Simulation summary

Calculations on ordered Sn₀.₅Ge₀.₂₅Si₀.₂₅ (R3m, rhombohedral) with PET-OMAD-S (machine-learned potential) yield a lowest Γ-point phonon frequency excluding acoustic modes (imaginary reported as negative) of 44.16 cm^-1.
With DFT-PBEsol, we obtain for CuNa₂As (Cmcm, orthorhombic) (uniaxial strain ε = +2% along [001]) a lowest Γ-point phonon frequency excluding acoustic modes (imaginary reported as negative) of 88.18 cm^-1.
Calculations on GaCo₃ (Fm-3m, cubic) with DFT-r2SCAN (remark: doubtful) yield a lowest Γ-point phonon frequency excluding acoustic modes (imaginary reported as negative) of 188.7 cm^-1.
Calculations on aluminum arsenate (AlAsO₄) (P3₁21, trigonal) (+1.5% (0001) biaxial strain) with PET-OMat-S (machine-learned potential) yield a lowest Γ-point phonon frequency excluding acoustic modes (imaginary reported as negative) of 50.66 cm^-1.
With GAM, we obtain for In4PAsSb2 (R3m) a lowest Γ-point phonon frequency excluding acoustic modes (imaginary reported as negative) of 32.53 cm^-1.
With rVV10, we obtain for TiZrHfS₆ (P3m1, trigonal) (uniaxial strain ε = -0.75% along [11-20]) a lowest Γ-point phonon frequency excluding acoustic modes (imaginary reported as negative) of -83.74 cm^-1.
Calculations on AgMoZr₂ (P4/mmm, tetragonal) with MACE-MPA-0 (machine-learned potential) yield a lowest Γ-point phonon frequency excluding acoustic modes (imaginary reported as negative) of 88.08 cm^-1.
With DFT-r2SCAN, we obtain for PtRh₂Ru (I-4m2, tetragonal) (uniaxial ε_[001] = +1.5%, ε⊥ = 0) a lowest Γ-point phonon frequency excluding acoustic modes (imaginary reported as negative) of 149.5 cm^-1.
Calculations on 1T-SiTe2 (P-3m1) (+2.4% biaxial strain in the (0001) plane) with DFT (LDA) yield a lowest Γ-point phonon frequency excluding acoustic modes (imaginary reported as negative) of 88.45 cm^-1.
Calculations on BiSeO (I4/mmm, tetragonal) with MACE-MPA-0 (machine-learned potential) yield a lowest Γ-point phonon frequency excluding acoustic modes (imaginary reported as negative) of 41.97 cm^-1.
Calculations on CsSrInBr6 (P312) with PET-MAD-S 1.6 (machine-learned potential) yield a lowest Γ-point phonon frequency excluding acoustic modes (imaginary reported as negative) of 14.75 cm^-1.
Calculations on LiSb3O4Cl2 (Amm2) (+1% biaxial strain in the (100) plane) with DFT-r2SCAN yield a lowest Γ-point phonon frequency excluding acoustic modes (imaginary reported as negative) of 74.08 cm^-1.
With PET-MAD-S 1.6 (machine-learned potential), we obtain for BaAsF (Cmcm, orthorhombic) (biaxially strained by +2% in the (001) plane, cell otherwise fixed) a lowest Γ-point phonon frequency excluding acoustic modes (imaginary reported as negative) of 63.69 cm^-1.
Calculations on VGeP (P4/nmm, tetragonal) (fixed TaGeP cell) with DFT-r2SCAN yield a lowest Γ-point phonon frequency excluding acoustic modes (imaginary reported as negative) of 77.79 cm^-1.
With PET-OMAD-S (machine-learned potential), we obtain for Mg₂CaSe₃ (Immm, orthorhombic) a lowest Γ-point phonon frequency excluding acoustic modes (imaginary reported as negative) of 90.02 cm^-1, a direction-averaged lattice contribution to the thermal conductivity at room temperature of 4.085 W/m·K and an average lattice thermal conductivity of the isotopically pure crystal at room temperature of 4.156 W/m·K.
Calculations on Al₂AgSe₃I (Cm, monoclinic) with MACE-MPA-0 (machine-learned potential) yield a lowest Γ-point phonon frequency excluding acoustic modes (imaginary reported as negative) of 30.29 cm^-1.
Calculations on ZnSbAs (P3m1, trigonal) with DFT-r2SCAN yield a lowest Γ-point phonon frequency excluding acoustic modes (imaginary reported as negative) of 48.52 cm^-1.
Calculations on MoTi₃ (Cmcm, orthorhombic) with DFT-PBEsol yield a lowest Γ-point phonon frequency excluding acoustic modes (imaginary reported as negative) of 48.02 cm^-1.
Calculations on BiSc₂NaO₆ (R3, rhombohedral) (8 GPa) with DFT-r2SCAN yield a lowest Γ-point phonon frequency excluding acoustic modes (imaginary reported as negative) of 163.4 cm^-1, a ⟨ε∞⟩ of 4.425, a directionally averaged long-wavelength refractive index of 2.104 and a ne − no of -0.082.
With DFT-r2SCAN, we obtain for Y₂NBi (P4/nmm, tetragonal) a lowest Γ-point phonon frequency excluding acoustic modes (imaginary reported as negative) of 51.18 cm^-1.
With PET-MAD-S 1.6 (machine-learned potential), we obtain for Ga₄N₃Sb (P3m1, trigonal) a lowest Γ-point phonon frequency excluding acoustic modes (imaginary reported as negative) of 41.32 cm^-1.
Calculations on zirconium trisulfide (ZrS₃) (P2₁/m, monoclinic) (uniaxial ε_[100] = +2%, ε⊥ = 0) with rVV10 yield a lowest Γ-point phonon frequency excluding acoustic modes (imaginary reported as negative) of 74.55 cm^-1.
Calculations on zinc sulfide (ZnS) (P3m1, trigonal) (-1% (11-20) biaxial strain) with DFT-r2SCAN yield a lowest Γ-point phonon frequency excluding acoustic modes (imaginary reported as negative) of 27.64 cm^-1, a ⟨ε∞⟩ of 5.428 and a directionally averaged long-wavelength refractive index of 2.330. Measurements on unstrained ZnS (phase not stated) find an electronic permittivity of 5.2 and a refractive index of 2.36 (at 600 nm).
Calculations on ordered Cd₀.₅Hg₀.₂₅Zn₀.₂₅Te (P3m1, trigonal) ([0001], [11-20] shear strain component = +6.75%) with PET-OMAD-S (machine-learned potential) yield a lowest Γ-point phonon frequency excluding acoustic modes (imaginary reported as negative) of 18.54 cm^-1.
With DFT-PBEsol, we obtain for ordered Hf₀.₅Zr₀.₅O₂ (P-4m2, tetragonal) a lowest Γ-point phonon frequency excluding acoustic modes (imaginary reported as negative) of 98.33 cm^-1, a ⟨ε∞⟩ of 5.365, a directionally averaged long-wavelength refractive index of 2.316 and a ne − no of -0.115.
With PET-OMat-S (machine-learned potential), we obtain for ordered Mg₀.₂Zn₀.₈Se₀.₂Te₀.₈ (R3m, rhombohedral) a lowest Γ-point phonon frequency excluding acoustic modes (imaginary reported as negative) of 26.30 cm^-1.
Calculations on silver thiophosphate (Ag₃PS₄) (P-43m, cubic) with DFT-PBEsol yield a lowest Γ-point phonon frequency excluding acoustic modes (imaginary reported as negative) of 17.65 cm^-1.
Calculations on RuIrLa₄Ca₄ (I4/mmm, tetragonal) (+1% (001) biaxial strain) with DFT-PBEsol yield a lowest Γ-point phonon frequency excluding acoustic modes (imaginary reported as negative) of -38.10 cm^-1.
Calculations on Ca3Zn2Ga (P4/mmm) (+1% biaxial strain in the (100) plane, other dimensions held) with PET-OMAD-S (machine-learned potential) yield a lowest Γ-point phonon frequency excluding acoustic modes (imaginary reported as negative) of 81.34 cm^-1.
Calculations on ScGa₅InSb₇ (R3m, rhombohedral) with DFT-r2SCAN yield a lowest Γ-point phonon frequency excluding acoustic modes (imaginary reported as negative) of 16.34 cm^-1.
With DFT-PBEsol, we obtain for W₅AlTa₄ (P4/mmm, tetragonal) a lowest Γ-point phonon frequency excluding acoustic modes (imaginary reported as negative) of 47.87 cm^-1.
With PET-MAD-S 1.6 (machine-learned potential), we obtain for Ga₅N₂As₃ (Imm2, orthorhombic) a lowest Γ-point phonon frequency excluding acoustic modes (imaginary reported as negative) of 74.62 cm^-1.